Compound & Symmetry & Case & Method & Remark & Result \\
\hline
beta-gallium(III) oxide & - & carbon interstitial defect (C(i)), minimum-energy geometry along the jump path & PBEsol & a rival form or path lies close; not checked against measurements & minimum principal component of the elastic dipole tensor, charge state +4, Fermi level at the valence band maximum (positive for expansion) 8.4 eV; elastic dipole tensor, middle principal component, q = +4, E_F at VBM, positive if the defect expands the lattice 16.9 eV; highest elastic dipole principal value for the defect with charge +4, Fermi level at the top of the valence band (expansion positive) 20.6 eV \\
InGaZnO4 & P2/m & vanadium (V, which isn't a vacancy) on Ga's site, with its cations ordered, in its lowest form at each charge & HSE06 & not checked against measurements & minimum principal component of the elastic dipole tensor, charge state +2, Fermi level at the valence band maximum (positive for expansion) -0.6 eV; elastic dipole tensor, middle principal component, q = +2, E_F at VBM, positive if the defect expands the lattice 3.3 eV; highest elastic dipole principal value for the defect with charge +2, Fermi level at the top of the valence band (expansion positive) 11.2 eV \\
alpha-Al2O3 & R-3c & S on O's site next to a vacancy of O, in the lowest form on its migration path & PBEsol & a rival form or path lies close; not checked against measurements & minimum principal component of the elastic dipole tensor, charge state +2, Fermi level at the valence band maximum (positive for expansion) 10.3 eV; elastic dipole tensor, middle principal component, q = +2, E_F at VBM, positive if the defect expands the lattice 20.3 eV; highest elastic dipole principal value for the defect with charge +2, Fermi level at the top of the valence band (expansion positive) 38.6 eV \\
diamond cubic silicon & - & substitutional arsenic neighboring a nitrogen interstitial defect (As(Si)–N(i)), global-minimum configuration found for each charge state & HSE06 & - & lowest principal elastic dipole moment at charge 0 (positive sign: defect expands the lattice) 2.1 eV; middle principal value of the elastic dipole tensor P_ij at q = 0 (positive = expands the crystal) 2.5 eV; P_1 in the 0 charge state (elastic dipole principal values ordered P_1 ≥ P_2 ≥ P_3, positive for dilatation of the crystal) 14.7 eV \\
monoclinic HfO2 & P21/c & W on Hf's site next to a vacancy of O, in its lowest form at each charge & DD-r2SCAN & the supercell may bias an open shell's anisotropy; not checked against measurements & minimum principal component of the elastic dipole tensor, charge state -1, Fermi level at the valence band maximum (positive for expansion) -6.2 eV; elastic dipole tensor, middle principal component, q = -1, E_F at VBM, positive if the defect expands the lattice 0.4 eV; highest elastic dipole principal value for the defect with charge -1, Fermi level at the top of the valence band (expansion positive) 5.0 eV \\
4H-silicon carbide & P6_3mc, No. 186 & substitutional ruthenium on the silicon site (Ru(Si)), global-minimum configuration found for each charge state & HSE06 & not checked against measurements & lowest principal elastic dipole moment at charge 0 (positive sign: defect expands the lattice) 7.2 eV; middle principal value of the elastic dipole tensor P_ij at q = 0 (positive = expands the crystal) 7.2 eV; P_1 in the 0 charge state (elastic dipole principal values ordered P_1 ≥ P_2 ≥ P_3, positive for dilatation of the crystal) 7.5 eV \\
beta-silicon nitride & - & substitutional selenium on the nitrogen site (Se(N)), global-minimum configuration found for each charge state & HSE06 & a doubtful state; not checked against measurements & minimum principal component of the elastic dipole tensor, charge state -1, Fermi level at the valence band maximum (positive for expansion) 10.0 eV; elastic dipole tensor, middle principal component, q = -1, E_F at VBM, positive if the defect expands the lattice 20.4 eV; highest elastic dipole principal value for the defect with charge -1, Fermi level at the top of the valence band (expansion positive) 30.2 eV \\
α-quartz silicon dioxide & P3_221, No. 154 & substitutional carbon on the silicon site neighboring a copper interstitial defect (C(Si)–Cu(i)), global-minimum configuration found for each charge state & DD-r2SCAN & not checked against measurements & minimum principal component of the elastic dipole tensor, charge state +1, Fermi level at the valence band maximum (positive for expansion) -9.5 eV; elastic dipole tensor, middle principal component, q = +1, E_F at VBM, positive if the defect expands the lattice -6.5 eV; highest elastic dipole principal value for the defect with charge +1, Fermi level at the top of the valence band (expansion positive) -1.4 eV \\
2H-aluminum nitride & - & substitutional calcium on the aluminum site (Ca(Al)), global-minimum configuration found for each charge state & r²SCAN & not checked against measurements & lowest principal elastic dipole moment at charge 0 (positive sign: defect expands the lattice) 13.1 eV; middle principal value of the elastic dipole tensor P_ij at q = 0 (positive = expands the crystal) 17.2 eV; P_1 in the 0 charge state (elastic dipole principal values ordered P_1 ≥ P_2 ≥ P_3, positive for dilatation of the crystal) 17.6 eV \\
fcc copper & - & substitutional manganese neighboring a copper vacancy (Mn(Cu)–V(Cu)), minimum-energy geometry along the jump path & PBEsol & a rival form or path lies close; this method missed its lab check & lowest eigenvalue of the elastic dipole tensor (positive for lattice expansion) -2.5 eV; intermediate principal elastic dipole component (sign convention: positive = expansive) -1.7 eV; largest principal value of the elastic dipole tensor (positive for lattice expansion) -1.1 eV \\
monoclinic zirconium dioxide & - & substitutional nitrogen on the oxygen site neighboring a hydrogen interstitial defect (N(O)–H(i)), global-minimum configuration found for each charge state & HSE06 & the pair may not be bound; not checked against measurements & minimum principal component of the elastic dipole tensor, charge state -2, Fermi level at the valence band maximum (positive for expansion) -2.5 eV; elastic dipole tensor, middle principal component, q = -2, E_F at VBM, positive if the defect expands the lattice 5.3 eV; highest elastic dipole principal value for the defect with charge -2, Fermi level at the top of the valence band (expansion positive) 13.6 eV \\
cubic indium(III) phosphide & F-43m, No. 216 & phosphorus antisite on the indium site (P(In)), global-minimum configuration found for each charge state & HSE06 & - & minimum principal component of the elastic dipole tensor, charge state +1, Fermi level at the valence band maximum (positive for expansion) -7.0 eV; elastic dipole tensor, middle principal component, q = +1, E_F at VBM, positive if the defect expands the lattice -7.0 eV; highest elastic dipole principal value for the defect with charge +1, Fermi level at the top of the valence band (expansion positive) 1.1 eV \\